Calculated properties

## Sc5Mg2RuRh2 (P4/mbm, No. 127)
r2SCAN results
ρ × λ (worst axis): 46.3 ×10⁻¹⁶ Ω m²

## CaPdIn2 (Cmcm, No. 63)
r2SCAN results
lightness (L*): 77
a* coordinate in CIELAB color space: 0.00
b* coordinate in CIELAB colour space: -1
C*: 1

## Ir7Sn4B3 (P63/m)
r2SCAN results
B 2p orbital occupancy per atom: 2.5
band center ε_2p − E_F of occupied B states: -5.14 eV

## ZrNiPdAl (P6_3mc, No. 186)
r2SCAN results
Bader volume averaged over Zr sites: 13.8 Å³
Bader volume averaged over Ni sites: 18.1 Å³
Bader volume averaged over Pd sites: 22.8 Å³
Bader volume averaged over Al sites: 8.5 Å³

## MgCr2Sb2(PO4)4 (P-1, No. 2)
r2SCAN+U results
mean combined spin moment of each Cr atom and the polarization it induces: 4 μB

## CuAu3Zn6 (P2_1/m, No. 11)
r2SCAN results
average volume per atom: 14.7 Å³/atom

## C3H6MnN4O4 (Pca21)
r2SCAN+rVV10 results
Bader partial charge averaged over Mn sites: 1.59 e
Bader partial charge averaged over C sites: 0.93 e
Bader partial charge averaged over O sites: -1.29 e
Bader partial charge averaged over N sites: -0.48 e
Bader partial charge averaged over H sites: 0.45 e

## CaLa2RuO6 (P21/c)
r2SCAN results
La 5d orbital occupancy per atom: 1.2
normalized first moment of the occupied La 5d projected density of states about the VBM: -4.26 eV
La 4f orbital occupancy per atom: 0.2
normalized first moment of the occupied La 4f projected density of states about the VBM: -3.31 eV
Ru 4d orbital occupancy per atom: 5.8
normalized first moment of the occupied Ru 4d projected density of states about the VBM: -3.95 eV

## NiPd6Cu (P4/mmm)
r2SCAN results
volume dependence of the magnetic moment, ∂ln m/∂ln V: 1.57
bulk modulus B: 180 GPa

## Ba2SrSc2O6 (I4/mmm, No. 139)
r2SCAN results
Ba 5p orbital occupancy per atom: 5.9
normalized first moment of the occupied Ba 5p projected density of states about the VBM: -11.23 eV
Sc 3d orbital occupancy per atom: 1.3
normalized first moment of the occupied Sc 3d projected density of states about the VBM: -2.23 eV
O 2p orbital occupancy per atom: 5.2
normalized first moment of the occupied O 2p projected density of states about the VBM: -1.76 eV

## potassium hexachloromolybdate(IV) (C2/m, No. 12)
r2SCAN+U+rVV10 results
shortest Mo–Cl distance: 2.37 angstrom
shortest K–Cl distance: 3.18 angstrom

## YAc3P2N6 (P-3m1)
r2SCAN results
shortest P–N distance: 1.68 angstrom
shortest Y–N distance: 2.30 angstrom
shortest Ac–N distance: 2.70 angstrom